Computed values

* Pb3S2Te in #164, ordered P3m1 structure with 33% unlike-atom pairs: mBEEF (remark: doubtful: it includes the strain energy of another functional's geometry) energy difference ΔE with respect to the P-3m1 arrangement having 33% dissimilar-atom pairs -0.110 meV atom⁻¹
* Ba2PbS3 in P-3m1, P3m1 order with 33% unlike pairs: PBEsol energy difference ΔE with respect to the P-3m1 arrangement having 33% dissimilar-atom pairs 0.000 meV atom⁻¹
* Sn3SeTe2 in P3m1, P3m1 order with 33% unlike pairs: RPA@r2SCAN (remark: doubtful: it includes the strain energy of another functional's geometry) energy difference ΔE with respect to the P-3m1 arrangement having 33% dissimilar-atom pairs -0.306 meV atom⁻¹
* Ti2CN in #164, ordered P-3m1 structure with 100% unlike-atom pairs: TPSS (remark: doubtful: it includes the strain energy of another functional's geometry) energy difference ΔE with respect to the P-3m1 arrangement having 33% dissimilar-atom pairs 13.17 meV atom⁻¹